[HSE06+BSE] Al2Ti2O7 (space group C2/c), +2.25% uniaxial strain along [001], other dimensions held: E_b (lowest direct exciton) = 1.494 eV, lowest bright exciton energy = 3.869 eV, refractive index n at 589 nm with electron-hole interaction = 2.025
[HSE06+BSE] triclinic SbF₄ (space group P1): E_b (lowest direct exciton) = 2.387 eV, lowest bright exciton energy = 4.123 eV, refractive index n at 589 nm with electron-hole interaction = 1.731